compound & space group & case & method & ⁶⁹Ga quadrupole coupling constant [MHz] & spin density integrated over the atom's Voronoi cell [electrons] \\
\hline
wurtzite GaN & P6$_{3}$mc & F–Fe defect pair (F$_\text{N}$–Fe$_\text{Ga}$), charge +1, spin 2, about Cs symmetry, nucleus: Ga with 4 N at 1.94 to 1.96 Å, 2.88 Å from the atom with the most spin, mean of 2 alike & r2SCAN on HSE06 geometries & 3.19 & 0.001 \\